DFT results

| crystal | symmetry | case | method | result |
|---|---|---|---|---|
| Hg4ZnTe5 | R3m, no. 160 | - | DFT-HSE06 | computed min. direct gap 0.23 eV; computed energy gap including spin-orbit interaction 0.00 eV |
| ErRh3Ge2 | Imma, no. 74 | (011) surface | DFT-r2SCAN | work function Φ 3.43 eV |